| Compound | Symmetry | Method | Surface energy [J m-2] |
|---|---|---|---|
| MgCd2ZnTe4(001) surface | P-4m2, No. 115 | r²SCAN | 0.34 |